Q: What does r²SCAN give for CoCuPd8 (space group Cmmm) (at 6 GPa)?
A: The a-axis lattice constant is 3.874 Å, the b is 18.50 Å, the c is 3.875 Å, the calculated density is 11.65 g cm⁻³, the average distance from each atom to its closest neighbor is 2.637 Å and the minimum first-shell coordination distance d_min of Pd is 2.569 Å.

Q: What does PBEsol on HSE06 bands+SOC give for SnS (space group Pnma) (+2.4% uniaxial strain along [001]) (remark: doubtful: it relaxed to a cell whose proportions differ from the given one's by over 8%)?
A: The mean mobility of electrons over crystal directions at 300 K is 173.8 cm²/Vs, the longitudinal electron mobility (parallel to stress, 300 K) is 180.0 cm²/Vs, the electron mobility μ_e at 300 K averaged over directions normal to the stress axis is 170.7 cm²/Vs, the hole mobility at 300 K averaged over x, y and z is 21.90 cm²/Vs, the hole mobility along the stress direction at 300 K is 30.81 cm²/Vs and the mean transverse hole mobility μ_h (⊥ loading axis, T = 300 K) is 17.44 cm²/Vs.
When unstrained SnS (orthorhombic, Pnma) is measured, the electron mobility is 13 cm²/(V s). When unstrained SnS (orthorhombic, distorted NaCl, Pnma) is measured, the hole mobility is 90 cm²/(V s) (300 K).